Calculated properties

Formula; Case; Method; Remark; Result
a-InGaZnO (In:Ga:Zn = 3:2:1); "O atom (bonded to 2 In and 2 Zn; 3.71 Å from the defect) at an O vacancy holding one H (charge -1; as H on metal; the missing O was bonded to 2 In, 1 Ga and 1 Zn; nearest metals Ga at 1.9 Å, Zn at 2.1 Å, In at 2.2 Å, In at 2.4 Å and In at 3.6 Å)"; r2SCAN; "not checked against measurements; a learned potential made the glass; it may ionize in a larger cell; metals trap two of the electrons, and in HSE06 such forms are almost never as stable as charge +1; without the cell's charged background, about 0.2 eV higher per unit of positive charge; with the core hole its sign may differ"; "initial-state O 1s core-level binding energy shift relative to the O average in the defect-free film 0.03 eV; ΔE_B(O 1s, initial state) with respect to the same site in the defect-free cell -0.02 eV"
gaseous i-C3F7OCH3; name: heptafluoroisopropyl methyl ether; binary-encounter-Bethe (BEB) theory on G0W0 levels//ωB97X-D3(BJ); not checked against measurements; "total electron-impact ionization cross section at 200 eV 15.1 Å²; total electron-impact ionization cross section at 500 eV 9.97 Å²; total electron-impact ionization cross section at 1000 eV 6.35 Å²"